rev-vdW-DF2 predicts that Sn4Si4C5Ge3 (P3m1) (at 3 GPa) has a volume strain ε_V of -3.420 %.
r²SCAN gives Al4NPAs2 (R3m, rhombohedral) (at 3 GPa) a volume strain ε_V of -3.015 %.
GGA-PBEsol gives ordered Ca0.5Sr0.5SnO3 (P4/mmm, tetragonal) (at 6 GPa) a volume strain ε_V of -3.396 %.
r²SCAN gives Ti2Mo2CN (I-4m2, tetragonal) (at 3 GPa) a volume strain ε_V of -1.601 %.
GGA-PBEsol gives CdTi4P4S (I4/mmm, tetragonal) (at 8 GPa) a volume strain ε_V of -7.757 %.
GGA-PBE predicts that RuNbN2 (P4/mmm) (at 3 GPa) has a volume strain ε_V of -0.957 %.
GGA-PBEsol predicts that Ba2TiPbO6 (P4/mmm) (at 8 GPa) has a volume strain ε_V of -4.853 %.
GGA-PBE predicts that Rb5Cl4I (P4/mmm) (at 1 GPa) has a volume strain ε_V of -7.131 %.
r2SCAN+D3(BJ) predicts that AlB3N4 (P-6m2, hexagonal) (at 4 GPa) has a volume strain ε_V of -8.831 %.
GGA-PBEsol predicts that RuCoSi4 (R-3m) (at 4 GPa) has a volume strain ε_V of -1.994 %.
PBE+D3(BJ) predicts that ordered Mg0.5Zn0.5SnO2 (P4/nmm, tetragonal) (at 1 GPa) has a volume strain ε_V of -2.467 %.
GGA-PBEsol predicts that ordered ScGa0.5Al0.5O3 (R3, rhombohedral) (at 7.5 GPa) has a volume strain ε_V of -3.729 %.
GGA-PBE predicts that ordered Si1.5Sn0.5C (I-4m2, tetragonal) (at 10 GPa) has a volume strain ε_V of -8.470 %.
GGA-PBE predicts that L10 PtZn (P4/mmm, tetragonal) (at 9 GPa) has a volume strain ε_V of -4.491 %.
GGA-PBE gives Ge5Si3 (P3m1) (at 0.5 GPa) a volume strain ε_V of -0.689 %.
GGA-PBEsol predicts that Co7PtPd6 (P4/mmm, tetragonal) (at 12 GPa) has a volume strain ε_V of -4.852 %.
PBE+D3(BJ) predicts that Zn2Cd3Sn3O8 (P4mm, tetragonal) (at 3 GPa) has a volume strain ε_V of -10.89 %.
PBE+D3(BJ) predicts that Si5C3 (R3m, rhombohedral) (at 3 GPa) has a volume strain ε_V of -2.166 %.
r²SCAN gives ZrGeSi2O8 (P3) (at 2 GPa) a volume strain ε_V of -6.477 %.
r2SCAN+rVV10 gives CdSnO2 (P4mm, tetragonal) (at 1.5 GPa) a volume strain ε_V of -3.682 %.
GGA-PBE gives GeMo3C3Sn (P3m1, trigonal) (at 10 GPa) a volume strain ε_V of -6.999 %.
GGA-PBEsol predicts that InAl2Sb3 (P3m1) (at 3 GPa) has a volume strain ε_V of -5.200 %.
GGA-PBEsol predicts that BaSnO2S (P4/mmm, tetragonal) (at 3 GPa) has a volume strain ε_V of -2.871 %.
GGA-PBEsol predicts that ZrTi2N3 (P-3m1) (at 5 GPa) has a volume strain ε_V of -1.689 %.
r²SCAN predicts that CaAl2HfO6 (R32, rhombohedral) (at 2.5 GPa) has a volume strain ε_V of -1.219 %.
r²SCAN predicts that WGeSi (I4mm) (at 12 GPa) has a volume strain ε_V of -4.982 %.
GGA-PBEsol predicts that GeBiSbSe4 (I-4m2, tetragonal) (at 8 GPa) has a volume strain ε_V of -10.47 %.
GGA-PBE predicts that ordered Sc0.25Ga0.75N (P-6m2, hexagonal) (at 1.5 GPa) has a volume strain ε_V of -0.973 %.
GGA-PBE predicts that LaTiO2S (P4/mmm, tetragonal) (at 2 GPa) has a volume strain ε_V of -1.501 %.
GGA-PBE gives Ti2AlC MAX phase (P63/mmc) (at 3 GPa) a volume strain ε_V of -2.071 %.
rVV10 gives GeBi4Te7 (P-3m1, trigonal) (at 2 GPa) a volume strain ε_V of -4.734 %.
GGA-PBE predicts that Na3CuI4 (R-3m, rhombohedral) (at 1.5 GPa) has a volume strain ε_V of -6.224 %.